Q: What does r2SCAN give for Sr₃NiPtO₆ (R-3c)?
A: The magnetic moment is 0.18 μB/atom.

Q: What does r²SCAN+D3(BJ) give for Ge₂S₃H₂ (R-3) (biaxially strained by -1.5% in the (0001) plane)?
A: The volume is 20.0 Å³/atom.

Task: estimate the vdW-DF result for LaV₂O₆ (C2/m).
Answer: magnetic moment 0.11 μB/atom

Q: What does PBEsol give for VF3 (Pm-3m) (spins 90° spiral)?
A: The magnetic moment is 0.00 μB/atom.

Q: What does HSE06 give for AuAlSiSe₄ (I-4)?
A: The lattice constant a is 5.698 Å, the lattice constant c is 10.48 Å, the density is 5.542 g/cm³ and the mean distance to the nearest neighbour is 2.356 Å.

Task: estimate the r²SCAN+rVV10 result for Mo₂FePt₉ (P4/mmm) (fixed Cr₂FePt₉ cell).
Answer: density of states within about 0.4 eV of the Fermi level 0.921 states/eV per atom, spin polarisation near the Fermi level 4.48 % and largest spin moment on one atom 3.562 μB

Task: estimate the r2SCAN result for SmIn2O4Cl (P4/mmm).
Answer: calculated band gap 0.00 eV

Task: estimate the r²SCAN+D4 result for C4H8N2O2S (P-1).
Answer: calculated smallest direct gap 2.788 eV

Q: What does r2SCAN give for CdMn₂O₄ (Imma)?
A: The magnetic moment is 0.29 μB/atom.

Task: estimate the r2SCAN result for BaSrY₂O₅ (P-1).
Answer: longest distance from Y to its first shell of neighbours 2.440 Å

Q: What does MS-PBEl give for Hf₂SnO (Fdd2) (at 2 gigapascals)?
A: The calculated band gap is 0.00 eV.

Task: estimate the PBEsol result for HfFe₆Ir (P4/mmm) (fixed VFe₆Ir cell) (remark: doubtful).
Answer: magnetocrystalline anisotropy (positive for an easy axis) 0.072 meV/atom and magnetocrystalline anisotropy per volume (positive for an easy axis) 0.988 MJ/m³